First-principles data

1. low-density a-InGaZnO4 model with ρ = 5.53 g·cm⁻³, O atom (bonded to 1 In and 3 Zn; 2.77 Å from the defect) at an O vacancy holding one H (charge -1; as H on metal; the missing O was bonded to 1 In, 1 Ga and 1 Zn; nearest metals Zn at 1.8 Å, In at 2.4 Å, Ga at 2.8 Å, In at 2.9 Å and Zn at 3.0 Å): r2SCAN (remark: such values missed their lab check; a learned potential made the glass; metals trap two of the electrons, and in HSE06 such forms are almost never as stable as charge +1; includes a lasting rearrangement of the glass) quadrupole coupling C_Q of ¹⁷O 1.69 MHz, field-gradient asymmetry η 0.72